* Si vacancy with added 3 H near the interface of pseudomorphic Si0.75Ge0.25 on Si(001), 3.4 Å into the Si0.75Ge0.25 from interface 1: HSE (remark: one site in one model; shallow levels aren't counted) stable charge state q at E<sub>F</sub> = E<sub>V</sub> (Si<sub>0.75</sub>Ge<sub>0.25</sub>) 1 e, q (E<sub>F</sub> at Si<sub>0.75</sub>Ge<sub>0.25</sub> CBM) -1 e